DFT results

[PBEsol+DMFT] CuSbF6 (R-3): largest lasting moment of a d shell in the paramagnet = 0.003 μB, largest instantaneous moment of a d shell = 0.160 μB